Compound	Case	Functional	Remark	Proportion of the CBM wavefunction residing on Ge [%]	CBM spin splitting (minority − majority) [eV]
heavily Ge-doped GaN (P6₃mc) at a doping level of 6.1×10²⁰ cm⁻³ (1.39% of N replaced)	periodic array of neutral dopants, at the undoped r2SCAN lattice, no spin-orbit coupling	LAK on r2SCAN geometries	not checked against measurements	0.5	0.008